{"compound": "Ga3TcN4", "space_group": "Pmn21, #31", "system": "(010) slab", "method": "DFT (r2SCAN)", "work function φ [eV]": 4.94}
{"compound": "Sc2AsP", "space_group": "P4/nmm, #129", "system": "(111) slab", "method": "DFT (r2SCAN)", "work function φ [eV]": 4.37}
{"compound": "SmPtAl", "space_group": "Pnma, #62", "system": "(210) slab", "method": "DFT (r2SCAN)", "work function φ [eV]": 3.53}
{"compound": "TiNbGaGe3", "space_group": "C2, #5", "system": "(10-1) slab", "method": "DFT (r2SCAN)", "work function φ [eV]": 4.31}
{"compound": "Ba6RuPo2", "space_group": "Fm-3m, #225", "system": "(111) slab", "method": "r²SCAN+rVV10", "work function φ [eV]": 2.33}
{"compound": "TbNiRhAs2", "space_group": "P4/nmm", "system": "(100) surface, no spin", "method": "DFT (r2SCAN)", "work function φ [eV]": 4.25}
{"compound": "La2Pb5Sn3", "space_group": "Cmmm", "system": "(010) surface", "method": "DFT (r2SCAN)", "work function φ [eV]": 4.02}
{"compound": "AgHf3Ti6S18", "space_group": "P-3m1", "system": "(0001) surface", "method": "DFT (r2SCAN)", "work function φ [eV]": 5.09}
{"compound": "MgNiAl2", "space_group": "P4/mmm, #123", "system": "(102) slab, spin polarisation off", "method": "DFT (r2SCAN)", "work function φ [eV]": 4.19}
{"compound": "MnCu3As2", "space_group": "P4/nmm, #129", "system": "(001) slab", "method": "DFT (r2SCAN)", "work function φ [eV]": 4.77}
{"compound": "AsTe5", "space_group": "Cmmm, #65", "system": "(130) slab", "method": "r²SCAN+rVV10", "work function φ [eV]": 4.76}
{"compound": "tetragonal BaNi2As2", "system": "(102) slab, spin polarisation off", "method": "DFT (r2SCAN)", "work function φ [eV]": 3.78}
{"compound": "Pd3Au3Zn2Al4", "space_group": "P-3m1, #164", "system": "(11-20) slab", "method": "DFT (r2SCAN)", "work function φ [eV]": 4.81}
{"compound": "CaPtGa2", "space_group": "Cmcm, #63", "system": "(041) slab", "method": "DFT (r2SCAN)", "work function φ [eV]": 3.54}
{"compound": "Ba3SrGe2", "space_group": "P21/m", "system": "(100) surface", "method": "DFT (PBEsol)", "work function φ [eV]": 1.74}
{"compound": "TiTa3S2", "space_group": "P4/nmm, #129", "system": "(001) slab", "method": "vdW-DF3-opt2", "work function φ [eV]": 4.45}
{"compound": "Heusler Pd2MnAl", "space_group": "Fm-3m, #225", "system": "(331) slab", "method": "DFT (r2SCAN)", "work function φ [eV]": 4.31}
{"compound": "LuTi2N2", "space_group": "Immm, #71", "system": "(001) slab", "method": "DFT (r2SCAN)", "work function φ [eV]": 2.43}
{"compound": "Pr2PdSn6", "space_group": "Cmmm, #65", "system": "(151) slab", "method": "DFT (r2SCAN)", "work function φ [eV]": 3.99}
{"compound": "Cs2La2Te3", "space_group": "R-3m, #166", "system": "(0001) slab", "method": "r²SCAN+rVV10", "work function φ [eV]": 2.46}
{"compound": "Ni2Mn2Th5N9", "space_group": "Immm", "system": "(019) surface", "method": "r²SCAN+rVV10", "work function φ [eV]": 3.55}
{"compound": "Li2Mg2Nb5Ir5Zn4Ga2", "space_group": "Imm2", "system": "(100) surface", "method": "DFT (r2SCAN)", "work function φ [eV]": 3.96}
{"compound": "MnFe5Si4", "space_group": "R-3m, #166", "system": "(0001) slab", "method": "DFT (r2SCAN)", "work function φ [eV]": 4.46}
{"compound": "ScVN", "space_group": "P4/nmm", "system": "(001) surface", "method": "DFT (r2SCAN)", "work function φ [eV]": 2.04}